## ordered In0.125Al0.875N in Pm, P_N center (site 2 of 8), 1 in every 16 substituted
LDA results
remark: doubtful: it includes the strain energy of another functional's geometry
substitution energy E_sub: 3.7 eV

## cubic SrTiO3 in Pm-3m, Se substituting for O, 1 in 24
LDA results
remark: doubtful: it includes the strain energy of another functional's geometry
substitution energy E_sub: 6.9 eV